DFT results

With GFN1-xTB (tight binding), we obtain for NbWMoS₆ (space group P3m1) (remark: doubtful: it relaxed to a cell whose proportions differ from the given one's by over 8%) a density of states within about 0.2 eV of the Fermi level of 0.495 states/eV per atom, a shear modulus (Hill average) of 27.65 GPa, a Young's modulus (Hill average) of 71.34 GPa, an elastic constant C11 of 158.3 GPa, an elastic constant C12 of 40.63 GPa and an elastic constant C13 of 14.17 GPa. With optB86b-vdW, we obtain for CoCu (space group Pm3̄m) a density of states within about 0.2 eV of the Fermi level of 0.942 states/eV per atom, a mean Fermi velocity of 3.067 10⁵ m/s, a spin polarisation near the Fermi level of -70.93 % and a largest spin moment on one atom of 1.400 μB.